crystal	system	functional	remark	a_iso(⁹¹Zr) [MHz]
monoclinic ZrO2	Ca–Si defect pair (CaZr–SiZr), charge -1, spin 1/2, about C1 symmetry, nucleus: Zr with 7 O at 2.03 to 2.24 Å, 2.22 Å from the atom with the most spin	r2SCAN on HSE06 geometries	this charge is never the stable one; the isotropic part is numerically unsure by about 3 MHz; the isotropic part lacks core polarization; in a test radical the isotropic part was over 25% off the all-electron value	7.02